Computed values

Lu10Mg3Ti3O24 (P-1) / r2SCANh / theoretical Eg 4.0 eV
Li4MnGaAs3 (Pmmn) / r2SCAN+rVV10 / largest local moment 3.98 Bohr magnetons / net magnetization 0.00 T / energy by which FM order is favored over the best competing order -474 meV per magnetic atom
FeS2 (R-3m), spin-unpolarized / DFT-PBE / formation energy -0.3 eV/atom [experimental value: FeS2 (Pa-3): formation enthalpy -177.9 kJ/mol (298 K)]
Mg2Cu2ZnSi (Cmcm) / PET-MAD corrected by r2SCAN / volumetric enthalpy of fusion (based on cold-crystal density) 1.93 kJ/cm³